{"formula": "O vacancy with added H and OH near the interface of amorphous SiO2 on amorphous InGaZnO4 (model 2)", "case": "5.7 angstroms inside the SiO₂ (amorphous) from interface 1", "xc": "r2SCAN", "remark": "one site in one model; shallow levels aren't counted; a lower structure may be missing", "stable charge across the gap of amorphous InGaZnO4 [e]": 0.00}
{"formula": "near-interfacial H_i defect in an a-HfO₂/a-InGaZnO₄ stack", "case": "1.0 Å inside a-InGaZnO₄ from interface 1, coordinated by 1 O (q = +1) or by 1 In and 1 Zn (q = -1)", "xc": "HSE06", "remark": "one site in one model; shallow levels aren't counted", "stable charge across the gap of amorphous InGaZnO4 [e]": 1}
{"formula": "O-deficient site (V_O) with added H close to the a-Al₂O₃/a-InGaZnO₄ interface", "case": "1.2 angstroms inside the Al₂O₃ (amorphous) from interface 1", "xc": "r2SCAN", "remark": "one site in one model; shallow levels aren't counted; the passivant doesn't stay bonded at the defect; includes a wider rearrangement of the stack", "stable charge across the gap of amorphous InGaZnO4 [e]": 3}